Computed values

amorphous silicon lanthanum oxide (La/(Si+La) = 0.25) by r2SCAN+rVV10 (remark: a learned potential made the glass) → mass density 3.470 g/cc, modulus of elasticity in tension 66.9 GPa, mean number of nearest neighbours around a cation 4.67, mean bond distance 1.943 Å, energy of formation from the elements -3.18 eV/atom
amorphous lanthanum hafnium oxide (Hf/(La+Hf) = 0.31) by r2SCAN+rVV10 (remark: a learned potential made the glass) → mass density 7.160 g/cc, modulus of elasticity in tension 96.0 GPa, mean number of nearest neighbours around a cation 6.50, mean bond distance 2.368 Å, energy of formation from the elements -3.74 eV/atom